Calculated properties

At the GGA-PBEsol level, tetragonal Au5SiP (space group P4/mmm, tetragonal) shows a lowest optical phonon frequency at Γ (imaginary shown as negative) of 33.20 cm⁻¹.
According to GGA-PBEsol, HfPt3 (space group Pm-3m) (on the lattice of VPt3) has a lowest optical phonon frequency at Γ (imaginary shown as negative) of 146.9 cm⁻¹.
According to vdW-DF3-opt2, rhombohedral Mg2Hg2Se3Te (space group R3m, rhombohedral) has a lowest optical phonon frequency at Γ (imaginary shown as negative) of 16.91 cm⁻¹.
At the r²SCAN level, tetragonal AlB3N4 (space group P-4m2, tetragonal) shows a lowest optical phonon frequency at Γ (imaginary shown as negative) of 293.2 cm⁻¹.
According to r²SCAN, tetragonal SrNiRuGe2 (space group I-4m2, tetragonal) ((001) plane strained biaxially by -3%) has a lowest optical phonon frequency at Γ (imaginary shown as negative) of 128.8 cm⁻¹.
At the HSE level, tetragonal Mg4NiTl (space group I422, tetragonal) shows a lowest optical phonon frequency at Γ (imaginary shown as negative) of 61.40 cm⁻¹.
At the GGA-PBEsol level, monoclinic CdBiP (space group C2, monoclinic) shows a lowest optical phonon frequency at Γ (imaginary shown as negative) of 34.54 cm⁻¹.
According to MACE-MPA-0 (machine-learned potential), monoclinic TlGaPBi (space group Cc, monoclinic) has a lowest optical phonon frequency at Γ (imaginary shown as negative) of 30.05 cm⁻¹.
According to HSE12s, orthorhombic CdMgSe2 (space group Pmc21, orthorhombic) has a lowest optical phonon frequency at Γ (imaginary shown as negative) of 38.58 cm⁻¹.
According to SevenNet-0 (machine-learned potential), rhombohedral CsCu2RhCl6 (space group R-3, rhombohedral) (pressurized to 6 GPa) has a lowest optical phonon frequency at Γ (imaginary shown as negative) of 28.31 cm⁻¹.
According to r²SCAN, RbScO2 (space group P63/mmc) has a lowest optical phonon frequency at Γ (imaginary shown as negative) of 69.27 cm⁻¹, a direction-averaged lattice contribution to the thermal conductivity at 300 K of 9.337 W/(m K), a lattice thermal conductivity perpendicular to the c axis at 300 K of 10.38 W/(m K), a lattice thermal conductivity parallel to c (300 K) of 7.256 W/(m K) and a direction-averaged lattice contribution to the thermal conductivity at 300 K with every element isotopically pure of 9.414 W/(m K).
At the DFT-LDA level, hexagonal BaIrTe (space group P-6m2, hexagonal) shows a lowest optical phonon frequency at Γ (imaginary shown as negative) of 65.08 cm⁻¹.
According to PET-OMAD-S (machine-learned potential), hexagonal Ti2WC2Si (space group P63mc, hexagonal) has a lowest optical phonon frequency at Γ (imaginary shown as negative) of 66.33 cm⁻¹.
According to HSE, Ti3BC3 (space group P4/mmm) has a lowest optical phonon frequency at Γ (imaginary shown as negative) of 206.1 cm⁻¹.
According to r²SCAN, tetragonal Cu2InGaTe4 (space group I-4, tetragonal) has a lowest optical phonon frequency at Γ (imaginary shown as negative) of 41.98 cm⁻¹.
According to PET-OMat-S (machine-learned potential), tetragonal RhPtNi2Ge2 (space group P4mm, tetragonal) has a lowest optical phonon frequency at Γ (imaginary shown as negative) of 88.23 cm⁻¹.
According to PBEsol+U, cubic perovskite BaMoO3 (space group Pm-3m) (+3.6% biaxial strain in the (001) plane, other dimensions held) has a lowest optical phonon frequency at Γ (imaginary shown as negative) of 109.9 cm⁻¹.
At the r²SCAN level, orthorhombic HgAs2 (space group Fmmm, orthorhombic) shows a lowest optical phonon frequency at Γ (imaginary shown as negative) of -123.5 cm⁻¹.
At the r²SCAN level, tetragonal MoPt3Zn2 (space group P4/mmm, tetragonal) shows a lowest optical phonon frequency at Γ (imaginary shown as negative) of 53.25 cm⁻¹.
According to MACE-MPA-0 (machine-learned potential), tetragonal NaInGeO4 (space group I-4, tetragonal) has a lowest optical phonon frequency at Γ (imaginary shown as negative) of 134.6 cm⁻¹.
According to PET-OMat-S+D3(BJ) (machine-learned potential), ScSb3Se4Te2 (space group Pm) has a lowest optical phonon frequency at Γ (imaginary shown as negative) of 53.54 cm⁻¹.
According to PET-OMAD-S (machine-learned potential), tetragonal Mg2ScSn (space group P4/mmm, tetragonal) (pressurized to 6 GPa) has a lowest optical phonon frequency at Γ (imaginary shown as negative) of 169.1 cm⁻¹.
According to r2SCAN+D4, rhombohedral BSiPN4 (space group R3, rhombohedral) has a lowest optical phonon frequency at Γ (imaginary shown as negative) of 194.1 cm⁻¹, an ε_∞ (isotropic average) of 3.551, a polarization-averaged long-wavelength refractive index of 1.884 and an extraordinary minus ordinary refractive index of -0.018.
At the r²SCAN level, tetragonal B2NP (space group I-42d, tetragonal) (uniaxial [100] strain of -2%) shows a lowest optical phonon frequency at Γ (imaginary shown as negative) of 412.6 cm⁻¹, a direction-averaged lattice contribution to the thermal conductivity at 300 K of 200.5 W/(m K), a lattice thermal conductivity perpendicular to the c axis at 300 K of 207.4 W/(m K), a lattice thermal conductivity parallel to c (300 K) of 186.6 W/(m K) and a direction-averaged lattice contribution to the thermal conductivity at 300 K with every element isotopically pure of 216.2 W/(m K).
At the r²SCAN level, rhombohedral Mg4S2SeTe (space group R3m, rhombohedral) shows a lowest optical phonon frequency at Γ (imaginary shown as negative) of 36.97 cm⁻¹.
According to MACE-MPA-0 (machine-learned potential), cubic MoNi3 (space group Pm-3n, cubic) has a lowest optical phonon frequency at Γ (imaginary shown as negative) of 105.0 cm⁻¹.
At the GGA-PBEsol level, orthorhombic RbInSe (space group Cmcm, orthorhombic) (uniaxial [010] strain of +1%) shows a lowest optical phonon frequency at Γ (imaginary shown as negative) of 42.38 cm⁻¹.
According to GFN1-xTB (tight binding), tetragonal Cu2CaCl4 (space group P-42m, tetragonal) has a lowest optical phonon frequency at Γ (imaginary shown as negative) of 45.12 cm⁻¹.
According to HSE, trigonal BaCaAu2Ag2 (space group P-3m1, trigonal) has a lowest optical phonon frequency at Γ (imaginary shown as negative) of 42.21 cm⁻¹.
At the r²SCAN level, monoclinic Si3C2 (space group Cm, monoclinic) ((001) plane strained biaxially by +1.6%, remaining dimensions unchanged) shows a lowest optical phonon frequency at Γ (imaginary shown as negative) of 166.3 cm⁻¹.
At the PET-OMAD-S (machine-learned potential) level, trigonal Ni2Ga2Al (space group P-3m1, trigonal) ((0001) plane strained biaxially by -1%) shows a lowest optical phonon frequency at Γ (imaginary shown as negative) of 150.2 cm⁻¹.
At the HSE level, trigonal Ti6O (space group P-31m, trigonal) ((11-20) plane strained biaxially by +2%, remaining dimensions unchanged) shows a lowest optical phonon frequency at Γ (imaginary shown as negative) of 167.3 cm⁻¹.